First-principles data

We ran r2SCAN on an unrelaxed geometry taken from a crystal on gaseous Fe(C8H7F3NOS)2 (C8H7F3NOS has SMILES Cc1nc(C=C([O-])C(F)(F)F)sc1C) (from the crystal with space group C2/c, 4 formula units per primitive cell) and found that its relative energy of S = 1, referenced to S = 2 is 96 kJ mol⁻¹ and its relative energy of S = 0, referenced to S = 2 is 191 kJ mol⁻¹.